Computed values

scalar-relativistic r²SCAN gives an isolated pair of neutral Sc and Mn atoms (lowest electronic state found, spin-unrestricted) a ⟨S**2⟩ at r = 1.1 Å of 0.00, a ⟨S**2⟩ at r = 1.2 Å of 0.00, a ⟨S**2⟩ at r = 1.3 Å of 2.01, a ⟨S**2⟩ at r = 1.4 Å of 2.01, a ⟨S**2⟩ at r = 1.5 Å of 2.03 and a ⟨S**2⟩ at r = 1.6 Å of 2.07. scalar-relativistic r²SCAN predicts that a pair of neutral Se and Cs atoms in vacuum (lowest-energy spin-unrestricted solution found) has a ⟨S**2⟩ at r = 1.3 Å of 0.75, a ⟨S**2⟩ at r = 1.4 Å of 0.75, a ⟨S**2⟩ at r = 1.5 Å of 0.75, a ⟨S**2⟩ at r = 1.6 Å of 0.75, a ⟨S**2⟩ at r = 1.8 Å of 0.75 and a ⟨S**2⟩ at r = 2 Å of 0.75. scalar-relativistic r²SCAN gives a pair of neutral Ni and Pb atoms in vacuum (lowest-energy spin-unrestricted solution found) a ⟨S**2⟩ at r = 1.4 Å of 2.01, a ⟨S**2⟩ at r = 1.5 Å of 2.01, a ⟨S**2⟩ at r = 1.6 Å of 0.00, a ⟨S**2⟩ at r = 1.8 Å of 0.00, a ⟨S**2⟩ at r = 2 Å of 0.14 and a ⟨S**2⟩ at r = 2.2 Å of 0.55. scalar-relativistic r²SCAN predicts that a pair of neutral B and La atoms in vacuum (lowest-energy spin-unrestricted solution found) has a ⟨S**2⟩ at r = 1.6 Å of 0.00, a ⟨S**2⟩ at r = 1.8 Å of 0.00 and a ⟨S**2⟩ at r = 2 Å of 2.01. scalar-relativistic r²SCAN gives an isolated pair of neutral Li and Ge atoms (lowest electronic state found, spin-unrestricted) a ⟨S**2⟩ at r = 0.07 Å of 0.76, a ⟨S**2⟩ at r = 0.1 Å of 0.76, a ⟨S**2⟩ at r = 0.125 Å of 0.76, a ⟨S**2⟩ at r = 0.15 Å of 0.76, a ⟨S**2⟩ at r = 0.2 Å of 0.76 and a ⟨S**2⟩ at r = 0.25 Å of 0.76. scalar-relativistic r²SCAN predicts that a pair of neutral He and Zn atoms in vacuum (lowest-energy spin-unrestricted solution found) has a ⟨S**2⟩ at r = 0.25 Å of 2.00, a ⟨S**2⟩ at r = 0.3 Å of 2.00, a ⟨S**2⟩ at r = 0.35 Å of 2.00, a ⟨S**2⟩ at r = 0.4 Å of 2.00, a ⟨S**2⟩ at r = 0.45 Å of 2.00 and a ⟨S**2⟩ at r = 0.5 Å of 2.00. scalar-relativistic r²SCAN gives a pair of neutral He and Tc atoms in vacuum (lowest-energy spin-unrestricted solution found) a ⟨S**2⟩ at r = 0.7 Å of 3.76, a ⟨S**2⟩ at r = 0.8 Å of 3.76, a ⟨S**2⟩ at r = 0.9 Å of 3.76, a ⟨S**2⟩ at r = 1 Å of 3.75, a ⟨S**2⟩ at r = 1.1 Å of 3.75 and a ⟨S**2⟩ at r = 1.2 Å of 3.75. scalar-relativistic r²SCAN predicts that a pair of neutral Cu and Se atoms in vacuum (lowest-energy spin-unrestricted solution found) has a ⟨S**2⟩ at r = 2 Å of 0.76. scalar-relativistic r²SCAN gives a pair of neutral F and Pb atoms in vacuum (lowest-energy spin-unrestricted solution found) a ⟨S**2⟩ at r = 1.2 Å of 0.76, a ⟨S**2⟩ at r = 1.3 Å of 0.76, a ⟨S**2⟩ at r = 1.4 Å of 0.75, a ⟨S**2⟩ at r = 1.5 Å of 0.75, a ⟨S**2⟩ at r = 1.6 Å of 0.75 and a ⟨S**2⟩ at r = 1.8 Å of 0.75. scalar-relativistic r²SCAN gives a pair of neutral Sc and Fe atoms in vacuum (lowest-energy spin-unrestricted solution found) a ⟨S**2⟩ at r = 0.5 Å of 1.12, a ⟨S**2⟩ at r = 0.6 Å of 0.75, a ⟨S**2⟩ at r = 0.7 Å of 0.75, a ⟨S**2⟩ at r = 0.8 Å of 0.75, a ⟨S**2⟩ at r = 0.9 Å of 0.75 and a ⟨S**2⟩ at r = 1 Å of 0.75. scalar-relativistic r²SCAN predicts that a pair of neutral Se and Xe atoms in vacuum (lowest-energy spin-unrestricted solution found) has a ⟨S**2⟩ at r = 1.3 Å of 0.00, a ⟨S**2⟩ at r = 1.4 Å of 0.00, a ⟨S**2⟩ at r = 1.5 Å of 0.00, a ⟨S**2⟩ at r = 1.6 Å of 0.00, a ⟨S**2⟩ at r = 1.8 Å of 0.00 and a ⟨S**2⟩ at r = 2 Å of 0.00. scalar-relativistic r²SCAN predicts that an isolated pair of neutral B and Y atoms (lowest electronic state found, spin-unrestricted) has a ⟨S**2⟩ at r = 1.5 Å of 0.00, a ⟨S**2⟩ at r = 1.6 Å of 0.00, a ⟨S**2⟩ at r = 1.8 Å of 2.02 and a ⟨S**2⟩ at r = 2 Å of 6.00. scalar-relativistic r²SCAN gives a pair of neutral He and Ba atoms in vacuum (lowest-energy spin-unrestricted solution found) a ⟨S**2⟩ at r = 3.75 Å of 0.29 and a ⟨S**2⟩ at r = 4 Å of 0.00. scalar-relativistic r²SCAN predicts that a pair of neutral He and S atoms in vacuum (lowest-energy spin-unrestricted solution found) has a ⟨S**2⟩ at r = 2 Å of 2.01, a ⟨S**2⟩ at r = 2.2 Å of 2.01, a ⟨S**2⟩ at r = 2.4 Å of 2.01, a ⟨S**2⟩ at r = 2.6 Å of 2.01 and a ⟨S**2⟩ at r = 2.8 Å of 2.01. scalar-relativistic r²SCAN gives a pair of neutral Na and Bi atoms in vacuum (lowest-energy spin-unrestricted solution found) a ⟨S**2⟩ at r = 2 Å of 2.01, a ⟨S**2⟩ at r = 2.2 Å of 2.02, a ⟨S**2⟩ at r = 2.4 Å of 2.02 and a ⟨S**2⟩ at r = 2.6 Å of 2.02. scalar-relativistic r²SCAN predicts that a pair of neutral Nb and Ag atoms in vacuum (lowest-energy spin-unrestricted solution found) has a ⟨S**2⟩ at r = 0.7 Å of 6.03, a ⟨S**2⟩ at r = 0.8 Å of 6.04, a ⟨S**2⟩ at r = 0.9 Å of 6.04, a ⟨S**2⟩ at r = 1 Å of 6.04, a ⟨S**2⟩ at r = 1.1 Å of 6.04 and a ⟨S**2⟩ at r = 1.2 Å of 6.03. scalar-relativistic r²SCAN gives a pair of neutral Tc and Sn atoms in vacuum (lowest-energy spin-unrestricted solution found) a ⟨S**2⟩ at r = 2.4 Å of 4.52. scalar-relativistic r²SCAN gives a pair of neutral Na and Kr atoms in vacuum (lowest-energy spin-unrestricted solution found) a ⟨S**2⟩ at r = 3 Å of 0.75, a ⟨S**2⟩ at r = 3.25 Å of 0.75 and a ⟨S**2⟩ at r = 3.5 Å of 0.75. scalar-relativistic r²SCAN predicts that a pair of neutral Be and C atoms in vacuum (lowest-energy spin-unrestricted solution found) has a ⟨S**2⟩ at r = 0.05 Å of 0.00, a ⟨S**2⟩ at r = 0.07 Å of 0.00, a ⟨S**2⟩ at r = 0.1 Å of 0.00, a ⟨S**2⟩ at r = 0.125 Å of 0.00, a ⟨S**2⟩ at r = 0.15 Å of 0.00 and a ⟨S**2⟩ at r = 0.2 Å of 0.00. scalar-relativistic r²SCAN predicts that an isolated pair of neutral Br and Hg atoms (lowest electronic state found, spin-unrestricted) has a ⟨S**2⟩ at r = 2.4 Å of 0.76. scalar-relativistic r²SCAN gives an isolated pair of neutral Be and Sr atoms (lowest electronic state found, spin-unrestricted) a ⟨S**2⟩ at r = 0.35 Å of 2.01, a ⟨S**2⟩ at r = 0.4 Å of 2.01, a ⟨S**2⟩ at r = 0.45 Å of 2.01, a ⟨S**2⟩ at r = 0.5 Å of 2.01, a ⟨S**2⟩ at r = 0.6 Å of 2.01 and a ⟨S**2⟩ at r = 0.7 Å of 2.02. scalar-relativistic r²SCAN predicts that a pair of neutral C and In atoms in vacuum (lowest-energy spin-unrestricted solution found) has a ⟨S**2⟩ at r = 1.6 Å of 0.79, a ⟨S**2⟩ at r = 1.8 Å of 3.76 and a ⟨S**2⟩ at r = 2 Å of 3.76. scalar-relativistic r²SCAN gives a pair of neutral C and Ne atoms in vacuum (lowest-energy spin-unrestricted solution found) a ⟨S**2⟩ at r = 0.3 Å of 2.00, a ⟨S**2⟩ at r = 0.35 Å of 2.00, a ⟨S**2⟩ at r = 0.4 Å of 2.00, a ⟨S**2⟩ at r = 0.45 Å of 2.00, a ⟨S**2⟩ at r = 0.5 Å of 2.00 and a ⟨S**2⟩ at r = 0.6 Å of 2.00. scalar-relativistic r²SCAN predicts that a pair of neutral Ni and Kr atoms in vacuum (lowest-energy spin-unrestricted solution found) has a ⟨S**2⟩ at r = 2 Å of 0.49, a ⟨S**2⟩ at r = 2.2 Å of 2.01, a ⟨S**2⟩ at r = 2.4 Å of 2.01, a ⟨S**2⟩ at r = 2.6 Å of 2.01 and a ⟨S**2⟩ at r = 2.8 Å of 2.01. scalar-relativistic r²SCAN gives an isolated pair of neutral P and Zn atoms (lowest electronic state found, spin-unrestricted) a ⟨S**2⟩ at r = 1.1 Å of 0.76, a ⟨S**2⟩ at r = 1.2 Å of 0.76, a ⟨S**2⟩ at r = 1.3 Å of 0.76, a ⟨S**2⟩ at r = 1.4 Å of 0.76, a ⟨S**2⟩ at r = 1.5 Å of 0.76 and a ⟨S**2⟩ at r = 1.6 Å of 0.76. scalar-relativistic r²SCAN gives a pair of neutral Cl and Pt atoms in vacuum (lowest-energy spin-unrestricted solution found) a ⟨S**2⟩ at r = 0.7 Å of 0.75, a ⟨S**2⟩ at r = 0.8 Å of 0.75, a ⟨S**2⟩ at r = 0.9 Å of 0.76, a ⟨S**2⟩ at r = 1 Å of 0.75, a ⟨S**2⟩ at r = 1.1 Å of 0.76 and a ⟨S**2⟩ at r = 1.2 Å of 0.76. scalar-relativistic r²SCAN predicts that an isolated pair of neutral Ar and Sr atoms (lowest electronic state found, spin-unrestricted) has a ⟨S**2⟩ at r = 1.2 Å of 2.03, a ⟨S**2⟩ at r = 1.3 Å of 0.00, a ⟨S**2⟩ at r = 1.4 Å of 0.00, a ⟨S**2⟩ at r = 1.5 Å of 0.00, a ⟨S**2⟩ at r = 1.6 Å of 0.00 and a ⟨S**2⟩ at r = 1.8 Å of 0.00. scalar-relativistic r²SCAN predicts that a pair of neutral F and Ta atoms in vacuum (lowest-energy spin-unrestricted solution found) has a ⟨S**2⟩ at r = 0.5 Å of 0.00, a ⟨S**2⟩ at r = 0.6 Å of 0.00, a ⟨S**2⟩ at r = 0.7 Å of 0.00, a ⟨S**2⟩ at r = 0.8 Å of 2.00, a ⟨S**2⟩ at r = 0.9 Å of 1.00 and a ⟨S**2⟩ at r = 1 Å of 1.01. scalar-relativistic r²SCAN predicts that a pair of neutral Be and Si atoms in vacuum (lowest-energy spin-unrestricted solution found) has a ⟨S**2⟩ at r = 1.2 Å of 2.01, a ⟨S**2⟩ at r = 1.3 Å of 2.01, a ⟨S**2⟩ at r = 1.4 Å of 2.01, a ⟨S**2⟩ at r = 1.5 Å of 2.24, a ⟨S**2⟩ at r = 1.6 Å of 2.23 and a ⟨S**2⟩ at r = 1.8 Å of 2.22. scalar-relativistic r²SCAN predicts that a pair of neutral Cl and Sb atoms in vacuum (lowest-energy spin-unrestricted solution found) has a ⟨S**2⟩ at r = 1.2 Å of 2.01, a ⟨S**2⟩ at r = 1.3 Å of 2.01, a ⟨S**2⟩ at r = 1.4 Å of 2.01, a ⟨S**2⟩ at r = 1.5 Å of 2.01, a ⟨S**2⟩ at r = 1.6 Å of 2.01 and a ⟨S**2⟩ at r = 1.8 Å of 2.01. scalar-relativistic r²SCAN gives a pair of neutral Te and Pb atoms in vacuum (lowest-energy spin-unrestricted solution found) a ⟨S**2⟩ at r = 0.9 Å of 0.33, a ⟨S**2⟩ at r = 1 Å of 0.00, a ⟨S**2⟩ at r = 1.1 Å of 0.00, a ⟨S**2⟩ at r = 1.2 Å of 0.00, a ⟨S**2⟩ at r = 1.3 Å of 0.00 and a ⟨S**2⟩ at r = 1.4 Å of 0.00. scalar-relativistic r²SCAN predicts that an isolated pair of neutral Ne and I atoms (lowest electronic state found, spin-unrestricted) has a ⟨S**2⟩ at r = 3 Å of 0.76.